Calculated properties

Ge2VSbTe5 in P3m1, uniaxial strain ε = +1% along [11-20] by rev-vdW-DF2 => calculated bandgap energy 0.00 eV
rock-salt ScBi, uniaxial strain ε = +1% along [111] by RPBE (remark: without LO-TO splitting) => highest Γ-point phonon frequency 174 cm⁻¹
Ba2ZrPbO6 in P4/mmm by DFT-PBEsol (remark: doubtful) => directional harmonic mean hole mass ⟨1/mh*⟩⁻¹ 0.825 m_e
MnSnO4 in Cmmm by PET-OMat-S (machine-learned potential) => lowest optical-branch frequency at the BZ center (negative for an imaginary mode) 77.14 cm⁻¹
PbHgSeTe in P63mc, (0001) in-plane biaxial strain of +2.4% by GW (G0W0@PBE) => calculated bandgap energy 0.59 eV
NiMoAl10 in P312, (0001) in-plane biaxial strain of -0.5% by AM05 => DOS within ~0.4 eV of EF 0.488 states/eV per atom, energy relative to the unstrained structure 0.480 meV/atom, direction-averaged in-plane stress σip (positive for tension) -1.099 GPa
ordered In0.25Al0.75N in Cm, uniaxial strain ε = -1.5% along [010] by DFT-PBEsol (remark: doubtful) => directional harmonic mean hole mass ⟨1/mh*⟩⁻¹ 0.735 m_e
ordered CaHf0.5Zr0.5O3 in P4/mmm by DFT-PBEsol => mean atomic volume 13.6 A^3/atom
MoSO4 in Cmmm by PET-OMat-S (machine-learned potential) (remark: doubtful: it relaxed to a cell whose proportions differ from the given one's by over 8%) => VRH shear modulus G 55.31 GPa, isotropic Young's modulus in the Voigt–Reuss–Hill (VRH) scheme 150.5 GPa, Voigt-Reuss-Hill Poisson ratio ν_VRH 0.360, polycrystalline longitudinal sound velocity 7.261 km/s, transverse elastic wave velocity in the polycrystal 3.391 km/s, θD from elastic constants 510.4 K
Ge3Si in R-3m, +0.5% biaxial strain in the (0001) plane by DFT-r2SCAN => mean atomic volume 22.3 A^3/atom
WZrS4, nanosheet, lattice parameters set to WMoS4 values by DFT-PBEsol => workfunction 5.33 eV
Ta3Ag3Sn2 in P4mm by PET-OMat-S (machine-learned potential) => mean atomic volume 19.1 A^3/atom